{"compound": "LaFeO3 (100)/Cu3TaS4 (110) junction", "method": "r2SCAN+rVV10", "separation work [J/m2]": 1.22, "shortest distance across the interface [angstrom]": 1.94, "interface dipole [eV]": -0.27}
{"compound": "Ti2O (10-10)/TiAl3 (101) junction", "method": "r2SCAN+rVV10", "separation work [J/m2]": 3.88, "shortest distance across the interface [angstrom]": 2.50, "contact potential difference Φ(Ti2O) − Φ(TiAl3) [eV]": -0.68}
{"compound": "P4/nmm Ba2OTe(001) on Pmc21 ScAlN2(010) [wurtzite (10-10)]", "method": "r2SCAN+rVV10", "separation work [J/m2]": 1.29, "shortest distance across the interface [angstrom]": 2.77, "interface dipole [eV]": -0.19}
{"compound": "NiAl (110)/Sn-terminated Zr2SnC (0001) stack", "method": "r2SCAN+rVV10", "ideal work of separation (W_sep) [J/m2]": 2.28, "work of adhesion Wad (at most 2γ_metal) [J/m2]": 2.28, "θc [°]": 82, "interfacial separation [angstrom]": 2.40}